r2SCAN+rVV10 predicts that Sn3Si5 (space group P3m1) (remark: doubtful: it includes the strain energy of another functional's geometry) has an E_f of 0.17 eV atom⁻¹.

PET-MAD-S 1.6 (machine-learned potential) gives Hg4Te3S (space group Cmmm) an E_f of 0.12 eV atom⁻¹.

vdW-DF-cx gives ordered AlAs₀.₅Sb₀.₅ (space group P-4m2, No. 115) an E_f of -0.30 eV atom⁻¹.

PBEsol predicts that Sr2BiNbO6 (space group I4/m) has an E_f of -2.52 eV atom⁻¹.

r2SCAN gives ZrSnSe4 (space group I-4) (remark: doubtful: it includes the strain energy of another functional's geometry) an E_f of -0.78 eV atom⁻¹.

PET-OMat-S (machine-learned potential) gives LiPtIn2 (space group Fm-3m) an E_f of -0.51 eV atom⁻¹.

MACE-MPA-0 (machine-learned potential) gives BiVTe₄ (space group P2/m, No. 10) (remark: doubtful: it includes the strain energy of another functional's geometry) an E_f of -0.18 eV atom⁻¹.

revTPSS gives Sb₂RuFeO₆ (space group R3, No. 146) (remark: doubtful: it includes the strain energy of another functional's geometry) an E_f of -1.04 eV atom⁻¹.

r2SCAN+D3(BJ) predicts that ScAlTe₃ (space group P3m1, No. 156) has an E_f of -0.74 eV atom⁻¹.

PBEsol predicts that BiSbS₃ (space group C2, No. 5) has an E_f of -0.27 eV atom⁻¹.

SevenNet-0 (machine-learned potential) predicts that BeZnS₂ (space group R-3m, No. 166) has an E_f of -0.51 eV atom⁻¹.

PET-MAD-S 1.6 (machine-learned potential) predicts that CuBiTe2 (space group R3m) has an E_f of -0.01 eV atom⁻¹. Measurements on CuBiTe2 (phase not stated) find a formation enthalpy of -61.3 kJ/mol (298 K, EMF).